Calculated properties

Q: What does r2SCAN give for interstitial Cl in Ta2N (P-31m) (another low site, Cl next to 6 Ta and 8 N, 2.16 Å from the nearest ideal Ta site)?
A: The energy quantum of the softest of the three localised chlorine vibrations with the host held fixed is 38 meV, the Cl vibrational energy ħω (middle of three modes, frozen host lattice) is 38 meV and the energy of the highest of the three local vibrational modes of Cl in a frozen host lattice is 48 meV.